barium niobium oxide Ba3Nb8O13 (Cmmm), (021) slab / r²SCAN+rVV10 / surface formation energy: 1.67 J/m^2
GaSb, doped with 10^18.82 cm⁻³ Cd, grown at 550 °C with anion share 0.45 / HSE (33% exact exchange) with Kumagai-Oba correction / acceptor depth: 0.0128 eV